Calculated properties

Q: What does GLLB-SC give for monoclinic ZnMgCl₄ (space group P2/m)?
A: The CBM effective mass is 0.57 m0.

Q: What does r²SCAN+rVV10 give for 3R-WS2 (space group R3m)?
A: The CBM effective mass is 0.56 m0.

Q: What does PBE+D3 give for a nanosheet of tetragonal Ge₂CO₂ (space group I-4m2) (2-layer-thick film)?
A: The CBM effective mass is 0.30 m0.

Q: What does r²SCAN+D3(BJ) give for a nanosheet of orthorhombic MoWS₄ (space group Pmmn) (2-layer-thick film)?
A: The CBM effective mass is 0.42 m0.

Q: What does PBE+D3(BJ) give for rhombohedral Sn₂RbKO₃ (space group R-3m)?
A: The CBM effective mass is 0.29 m0.

Task: estimate the r²SCAN+D3(BJ) result for a nanosheet of monoclinic Sn₂GeS₂Se₄ (space group Cm) (2-layer-thick film).
Answer: CBM effective mass 0.34 m0

Task: estimate the PBE+D3(BJ) result for NaBiAsBr (space group R3m).
Answer: CBM effective mass 0.31 m0

Q: What does LDA give for orthorhombic SnSi₂Ge₃ (space group Imm2) (remark: doubtful)?
A: The CBM effective mass is 0.27 m0.

Q: What does LDA give for KLaTi2O6 (space group I-42m)?
A: The CBM effective mass is 0.97 m0.

Q: What does PBEsol give for triclinic Zn₂Cd₅Mg₃S₆Se₄ (space group P1)?
A: The CBM effective mass is 0.15 m0.

Q: What does PBE+D3(BJ) give for a nanosheet of orthorhombic Sb₂Se₃ (space group Pnma) (1L) (remark: doubtful)?
A: The CBM effective mass is 0.14 m0.

Task: estimate the PBE+U result for trigonal TiHf₂Pb₃O₉ (space group P3m1).
Answer: CBM effective mass 0.32 m0